r2SCAN+rVV10 gives P63/mmc MoTe2(0001) on R-3m KLaO2(0001) a work of separation of 0.309 J/m2, a d_min (film–substrate) of 3.70 Å and an interface dipole Δ of 2.59 eV.
r2SCAN+rVV10 with HSE06 band edges gives R-3c NdAlO3(10-14) on Pm-3m SrTiO3(110) (remark: 4f levels left out) a valence band offset (NdAlO3 relative to SrTiO3) of -0.220 eV and a conduction band offset (NdAlO3 relative to SrTiO3) of 2.12 eV.
r2SCAN+rVV10 with HSE06 band edges predicts that a film of rhombohedral CaMgC2O6(10-14) on rhombohedral Ba2PCl(01-12) has a valence band offset (CaMgC2O6 relative to Ba2PCl) of -4.11 eV and a conduction band offset (CaMgC2O6 relative to Ba2PCl) of 1.27 eV.
r2SCAN+rVV10 gives an orthorhombic SrSn(111)/tetragonal NiSi3P4(100) junction, coincidence cell 2 (remark: this method failed a lab check: work of separation) a work of separation of 1.33 J/m2.
r2SCAN+rVV10 gives a cubic Pt(110)/tetragonal BaSrTi2O6(100) [perovskite (110)] junction, coincidence cell 2 a d_min (film–substrate) of 1.98 Å and an interface dipole Δ of 1.09 eV.
r2SCAN+rVV10 with HSE06 band edges predicts that a film of rhombohedral NaHoS2(0001) on trigonal MgAl2C2(0001) (remark: 4f levels left out) has a valence band offset (NaHoS2 relative to MgAl2C2) of -0.0682 eV and a conduction band offset (NaHoS2 relative to MgAl2C2) of 0.516 eV.
r2SCAN+rVV10 with HSE06 band edges predicts that Cmcm TiSi2(010) on R-3c AlF3(01-12) (remark: this method failed a lab check: a barrier's change between two metals on one substrate) has a barrier height ΦBn of 2.83 eV and a barrier height ΦBp of 7.91 eV.
r²SCAN predicts that Sr3Nb on a-ZrO2 (remark: a learned potential made the glass) has a vacuum WF of the gate electrode with the dielectric removed of 2.74 eV.